rev-vdW-DF2 on r2SCAN+rVV10 geometries gives the reaction Hf-O + H2S → Hf-SH + H-O of one molecule with one Hf-O bond in amorphous HfSiO4 (at one 1.97 Å bond picked for a low product, with the attacked Hf bonded to 6 O, and the leaving O to 2 Hf at an angle of 107° to the bond) (remark: barely checked against measurements; a learned potential made the glass; other bonds change too; probably about 0.2 eV too low, to judge by coupled cluster on molecules; the search is unsure in glasses with a metal; the attacked bond doesn't fully break) a TS energy (relative to the isolated molecule and bare glass) of 0.07 eV. rev-vdW-DF2 on r2SCAN+rVV10 geometries gives the reaction Si-O + HBr → Si-Br + H-O of one molecule with one Si-O bond in amorphous SiOCN (hydrogen content 11 at.%, cell composition Si40O40N18C10H14) (local environment of one typical 1.61 Å bond: 2 O, 1 N and 1 C around the attacked Si, 2 Si around the departing O, with a 152° bond angle at the latter) (remark: barely checked against measurements; the glass is a bond-switching model; probably about 0.2 eV too low, to judge by coupled cluster on molecules; the attacked bond doesn't fully break) a TS energy (relative to the isolated molecule and bare glass) of 1.82 eV and an E_act with respect to the molecule's most favorable state next to the bond of 2.33 eV. PBE0-D3(BJ) on r2SCAN+rVV10 geometries gives the reaction Si-C + HBr → Si-Br + H-C of one molecule with one Si-C bond in H-free amorphous silicon oxycarbide with 9 at.% C (Si42C10O64 model) (lowest obtained in a survey of bonds of the same type) (remark: barely checked against measurements; the glass is a bond-switching model; probably about 0.2 eV too low, to judge by coupled cluster on molecules; the molecule may have easier ways to react) a TS energy (relative to the isolated molecule and bare glass) of 1.12 eV. r2SCAN+rVV10 predicts that the reaction O-H* + InMe3 → O-InMe2* + CH4 (first ligand exchange) on dried amorphous SiO2, with strained, exposed Si and 1.4 free OH per nm² (1.45 nm² cell) (remark: this method missed its lab check on barriers; one patch of a glass that a learned potential made) has a saddle-point energy relative to the reactant asymptote of -0.39 eV and a backward activation energy from the adsorbed product complex of 1.49 eV. PBE0-D3(BJ) on r2SCAN+rVV10 geometries predicts that the reaction Si-O + HF → Si-F + H-O of one molecule with one Si-O bond in CaMgSi2O6 with an amorphous structure (lowest obtained in a survey of bonds of the same type) (remark: barely checked against measurements; a learned potential made the glass; probably about 0.2 eV too low, to judge by coupled cluster on molecules; the search is unsure in glasses with a metal; the molecule may have easier ways to react; the attacked bond doesn't fully break) has a TS energy (relative to the isolated molecule and bare glass) of -0.33 eV. HSE06-D3(BJ)//r2SCAN+rVV10 predicts that the etch step (*Ge)2GeI2 + I(g) → (*Ge)GeI3 + *Ge• (I• breaking the Ge-Ge back bond; once the site has reacted with 1 HI) on H-terminated Ge(111) with one H per top-layer Ge atom (1.25 nm² surface cell) (remark: this method missed its lab check on barriers; its electronic state is in doubt; semilocal DFT tends to lower or remove radicals' barriers; without the halogen atom's spin-orbit coupling) has a saddle-point energy relative to the separated reactants of -0.21 eV. r2SCAN on r2SCAN+rVV10 geometries predicts that the reaction Si-H + H2S → Si-SH + H2 of one molecule with one Si-H bond in hydrogenated a-Si containing 10 atomic percent hydrogen (represented by H12Si108) (one 1.49 Å Si–H bond picked for a low transition state, attacked Si bonded to 1 H and 3 Si, leaving H bonded to 1 Si) (remark: barely checked against measurements; a learned potential made the glass; other bonds change too; some cells of the glass have a lower form; probably about 0.2 eV too low, to judge by coupled cluster on molecules) has a TS energy (relative to the isolated molecule and bare glass) of 1.59 eV. r2SCAN+rVV10 predicts that the reaction O-H* + MgCp2 → O-Mg(C5H5)* + CpH (first ligand exchange) on hydroxylated monoclinic ZrO2(-111) with 2.3 singly coordinated (terminal) OH, 2.3 bridging OH and 2.3 H2O per nm² (1.33 nm² surface cell) (remark: this method missed its lab check on barriers; a higher saddle may lie on the way) has a ΔETS with reactants at infinite separation as reference of -0.92 eV and a backward barrier from the adsorbed products of 0.74 eV.